Calculated properties

Formula & Symmetry & Case & Functional & Result \\
\hline
BeCN2 & Cc & - & r2SCAN & calculated band gap 1.10 eV \\
Sr2AlS3 & Pmc21 & - & r2SCAN & ρ 3.16 g cm⁻³; signed distance to the hull of all other phases (positive above) 212 meV/atom; atomisation energy per atom 4.49 eV atom⁻¹ \\
FeNi2Pt2 & Cmmm & - & r2SCAN & ρ 14.48 g cm⁻³; signed distance to the hull of all other phases (positive above) 65 meV/atom; atomisation energy per atom 5.25 eV atom⁻¹; total density of states (TDOS) at E$_F$ 0.80 per eV per atom \\
BiSbF & #2 & - & r2SCAN+rVV10 & enthalpy of formation -1.14 eV atom⁻¹ \\
LiNiOF & #26 & (120) face & r2SCAN+U & γ$_{surf}$ 0.59 J/m2 \\
Hf$_3$GeC$_2$ & #63 & - & r2SCAN & magnetic moment 0.00 μ_B/atom \\
MgZnSe$_2$ & #122 & - & HSE06 & calculated band gap 2.97 eV \\
GdLuY2RuBr5 & P1 & - & r2SCAN & enthalpy of formation -1.57 eV atom⁻¹ \\